First-principles data

Formula & Symmetry & Case & Functional & Remark & Result \\
\hline
Ti2Te3 & R-3 & +3% biaxial strain in the (10-10) plane, other dimensions held & r²SCAN & - & mean density of states in a window of roughly ±0.2 eV centred on E$_{F}$ 0.776 states/eV per atom; strain energy 17.36 meV per atom; ⟨σ$_{∥}$⟩ (tension positive) 3.350 GPa \\
Sr$_{5}$Ba & #123 & - & WC & - & mean density of states in a window of roughly ±0.2 eV centred on E$_{F}$ 1.173 states/eV per atom \\
NaUO$_{4}$ & #166 & (0001)-plane biaxial strain: +3.6% & r2SCAN+SOC & - & mean density of states in a window of roughly ±0.2 eV centred on E$_{F}$ 0.272 states/eV per atom; strain energy 30.08 meV per atom; ⟨σ$_{∥}$⟩ (tension positive) 9.405 GPa \\
PdCu$_{2}$Al & #123 & - & SCAN+rVV10 & - & mean density of states in a window of roughly ±0.2 eV centred on E$_{F}$ 0.395 states/eV per atom; ⟨v$_{F}$⟩ 6.752 10⁵ m/s \\
Ni3Cd & I4/mmm & - & WC & - & mean density of states in a window of roughly ±0.2 eV centred on E$_{F}$ 1.346 states/eV per atom; ⟨v$_{F}$⟩ 1.817 10⁵ m/s; spin polarization P close to the Fermi level -57.55 %; largest atomic spin magnetic moment 0.402 μ_B \\
HfTaF6 & Fm-3m & - & GGA-PBEsol & doubtful: a missing or small moment may come from starting with too little spin, or none & mean density of states in a window of roughly ±0.2 eV centred on E$_{F}$ 1.007 states/eV per atom \\
Au$_{7}$Cu & #139 & - & r²SCAN & doubtful & mean density of states in a window of roughly ±0.2 eV centred on E$_{F}$ 0.249 states/eV per atom \\
LaReIn$_{5}$ & #123 & - & r2SCAN+SOC & - & mean density of states in a window of roughly ±0.2 eV centred on E$_{F}$ 0.473 states/eV per atom \\
Sn$_{2}$VSe$_{5}$Te & #156 & - & LDA+SOC & - & mean density of states in a window of roughly ±0.2 eV centred on E$_{F}$ 0.526 states/eV per atom; largest atomic spin magnetic moment 1.349 μ_B; magnitude of the largest atomic orbital magnetic moment 0.037 μ_B \\
BePbSn2As4 & I-4 & - & MS-PBEl & - & mean density of states in a window of roughly ±0.2 eV centred on E$_{F}$ 0.476 states/eV per atom \\
NiAu3In & I4mm & +2% biaxial strain in the (100) plane, other dimensions held & AM05 & - & mean density of states in a window of roughly ±0.2 eV centred on E$_{F}$ 0.613 states/eV per atom \\
NbNi$_{5}$ & #12 & - & GGA-PBEsol & - & mean density of states in a window of roughly ±0.2 eV centred on E$_{F}$ 0.824 states/eV per atom; Voigt–Reuss–Hill shear modulus 92.63 GPa; Young's modulus E in the Hill approximation 245.2 GPa; Voigt-Reuss-Hill Poisson ratio ν$_{VRH}$ 0.324; polycrystalline P-wave velocity 6.152 km/s; shear sound speed (polycrystalline) 3.141 km/s \\
SbBSe & #166 & - & rVV10 & - & mean density of states in a window of roughly ±0.2 eV centred on E$_{F}$ 0.156 states/eV per atom; Voigt–Reuss–Hill shear modulus 19.89 GPa; Young's modulus E in the Hill approximation 52.67 GPa; single-crystal elastic constant C11 110.4 GPa; single-crystal elastic constant C12 57.67 GPa; single-crystal elastic constant C13 15.89 GPa \\
RaN2 & C2/c & -1.5% biaxial strain in the (010) plane & r²SCAN & - & mean density of states in a window of roughly ±0.2 eV centred on E$_{F}$ 0.578 states/eV per atom; strain energy 2.559 meV per atom; ⟨σ$_{∥}$⟩ (tension positive) -1.186 GPa \\
VMoNi$_{8}$ & #83 & -1.6% strain applied along the [100] axis & r²SCAN & - & mean density of states in a window of roughly ±0.2 eV centred on E$_{F}$ 1.123 states/eV per atom; strain energy 1.650 meV per atom; uniaxial stress σ (positive in tension) -2.727 GPa \\
Ru$_{3}$Pt$_{2}$Ni & #12 & - & OFR2 & - & mean density of states in a window of roughly ±0.2 eV centred on E$_{F}$ 1.240 states/eV per atom \\
Ta2W3Mo2 & R-3m & +2% biaxial strain in the (0001) plane, other dimensions held & r²SCAN & - & mean density of states in a window of roughly ±0.2 eV centred on E$_{F}$ 0.397 states/eV per atom; strain energy 23.99 meV per atom; ⟨σ$_{∥}$⟩ (tension positive) 11.24 GPa \\
Pb$_{3}$Ge$_{6}$C & #160 & - & r²SCAN & - & mean density of states in a window of roughly ±0.2 eV centred on E$_{F}$ 0.386 states/eV per atom \\
CeIrAl$_{4}$Ga$_{2}$ & #123 & pressure: 6 GPa & HSE & - & mean density of states in a window of roughly ±0.2 eV centred on E$_{F}$ 0.269 states/eV per atom \\
InBi2 & P6/mmm & +0.8% uniaxial strain along [1-100] & r²SCAN & - & mean density of states in a window of roughly ±0.2 eV centred on E$_{F}$ 0.496 states/eV per atom \\
NbRe$_{2}$S$_{2}$Se$_{4}$ & #156 & - & r2SCAN+D3(BJ) & - & mean density of states in a window of roughly ±0.2 eV centred on E$_{F}$ 0.810 states/eV per atom \\
Hf$_{3}$ScP$_{2}$ & #115 & - & GGA-PBEsol & - & mean density of states in a window of roughly ±0.2 eV centred on E$_{F}$ 0.646 states/eV per atom \\
ZrTa2C3 & I4/mmm & +2.4% uniaxial strain along [100] & r²SCAN & - & mean density of states in a window of roughly ±0.2 eV centred on E$_{F}$ 0.291 states/eV per atom; strain energy 9.492 meV per atom; uniaxial stress σ (positive in tension) 10.57 GPa \\
SnGe$_{3}$S$_{4}$ & #47 & - & r²SCAN & - & mean density of states in a window of roughly ±0.2 eV centred on E$_{F}$ 0.025 states/eV per atom \\